Li4MnTaO6 [C2] / r2SCAN+U / average volume of lithium atoms by Bader partitioning 3.0 Å³ / average volume of manganese atoms by Bader partitioning 7.6 Å³ / average volume of tantalum atoms by Bader partitioning 8.8 Å³ / average volume of oxygen atoms by Bader partitioning 13.7 Å³
MgMn3Pd6 [P-1] / DFT-r2SCAN / average volume of magnesium atoms by Bader partitioning 5.4 Å³ / average volume of manganese atoms by Bader partitioning 11.5 Å³ / average volume of palladium atoms by Bader partitioning 18.4 Å³
ZnIn2Te3S [P1] / r2SCAN+rVV10 / average volume of zinc atoms by Bader partitioning 16.2 Å³ / average volume of indium atoms by Bader partitioning 22.9 Å³ / average volume of tellurium atoms by Bader partitioning 41.2 Å³ / average volume of sulfur atoms by Bader partitioning 31.3 Å³
Ta12Sn3Sb [Pmmm] / DFT-r2SCAN / average volume of tantalum atoms by Bader partitioning 17.5 Å³ / average volume of tin atoms by Bader partitioning 21.1 Å³ / average volume of antimony atoms by Bader partitioning 22.4 Å³